First-principles data

## trigonal Ge2As2Te5(0001)/cubic GaAs(111)A, lattice match 2
r²SCAN+rVV10 results
work of interfacial separation: 0.445 J/m2
shortest film–substrate distance: 2.97 angstrom
potential step due to the interface dipole: -0.292 eV

## P312 SrGeTeO6(11-22) on Pnma GeSe(100)
r²SCAN+rVV10 results
work of interfacial separation: 0.822 J/m2
shortest film–substrate distance: 1.78 angstrom
potential step due to the interface dipole: 0.0540 eV

## P63/mmc MoTe2(0001) on P63/mmc WS2(0001), fit 2
r²SCAN+rVV10 results
work of interfacial separation: 0.310 J/m2
shortest film–substrate distance: 3.60 angstrom
potential step due to the interface dipole: -0.0662 eV

## tetragonal Ba4As2O(110)/hexagonal CdSe(10-10), lattice match 2
r²SCAN+rVV10 results
work of interfacial separation: 0.687 J/m2
shortest film–substrate distance: 2.61 angstrom
potential step due to the interface dipole: -2.33 eV

## Sn(100) on V-ended V2AlC(0001) (211 MAX structure)
r²SCAN+rVV10 results
work of separation (WoS): 3.48 J/m2
metal–substrate work of adhesion Wa (not exceeding 2σ_metal): 1.19 J/m2
contact angle: 0 °
film–substrate separation: 2.24 angstrom

## cubic GaAs(110)/orthorhombic Sr2Ta2O7(010)
r²SCAN+rVV10 results
work of interfacial separation: 0.769 J/m2
shortest film–substrate distance: 2.10 angstrom
potential step due to the interface dipole: 1.51 eV

## rhombohedral RbSmSe2(10-14)/B1 MgO(100)
r²SCAN+rVV10 results
work of interfacial separation: 0.504 J/m2
shortest film–substrate distance: 2.42 angstrom
potential step due to the interface dipole: 0.397 eV

## cubic Mo3Ga(100)/orthorhombic TiSi(110), lattice match 2
r²SCAN+rVV10 results
work of interfacial separation: 4.25 J/m2
shortest film–substrate distance: 2.39 angstrom
work function difference (Mo3Ga minus TiSi): -0.191 eV

## film of Pt(001) on rock salt-structured BaO(001)
r²SCAN+rVV10 results
remark: this method failed a lab check: a work of adhesion's change between two substrates
work of separation (WoS): 1.53 J/m2
metal–substrate work of adhesion Wa (not exceeding 2σ_metal): 1.53 J/m2
contact angle: 113 °

## cubic ZrN(100)/hexagonal MnTe(10-10)
r²SCAN+rVV10 results
remark: this method failed a lab check: work of separation
work of interfacial separation: 0.868 J/m2

## monoclinic Ba3As14(011)/rhombohedral Sb2TeSe2(0001)
r²SCAN+rVV10 results
work of interfacial separation: 0.169 J/m2
shortest film–substrate distance: 3.06 angstrom

## orthorhombic IrSi(011)/orthorhombic Ag3PSe4(110)
r²SCAN+rVV10 results
remark: this method failed a lab check: work of separation
work of interfacial separation: 1.14 J/m2

## cubic BaZrO3(110)/cubic HfO2(110), lattice match 3
r²SCAN+rVV10 results
work of interfacial separation: 2.15 J/m2
shortest film–substrate distance: 2.01 angstrom
potential step due to the interface dipole: 0.0756 eV

## cubic ZrOS(100)/rhombohedral RbLuO2(0001), lattice match 2
r²SCAN+rVV10 results
work of interfacial separation: 0.366 J/m2
shortest film–substrate distance: 2.92 angstrom
potential step due to the interface dipole: 2.58 eV

## tetragonal K2PdCl4(111)/tetragonal SnO2(100)
r²SCAN+rVV10 results
work of interfacial separation: 0.401 J/m2
shortest film–substrate distance: 2.65 angstrom
potential step due to the interface dipole: -0.844 eV

## rhombohedral RbHoS2(10-14)/tetragonal BaTiO3(210)
r²SCAN+rVV10 results
work of interfacial separation: 1.45 J/m2
shortest film–substrate distance: 2.25 angstrom
potential step due to the interface dipole: -0.252 eV